Computed values

When a substrate-free HfO2 film 8 cation layers thick, cut parallel to the (011) plane of the monoclinic P21/c crystal (with 3 NH3 taken up on each face per 37 Å² cell) is calculated with LDA on r2SCAN+rVV10 geometries (remark: not checked against measurements), the surface energy (mean of both faces, relative to the crystal and free NH3 at 0 K) is -0.02 J/m², the energy relative to the bulk monoclinic (P21/c) phase and free NH3 at 0 K is -5.8 meV per cation and the energy change from the bare film (per NH3 taken up, negative if favorable) is -1.436 eV.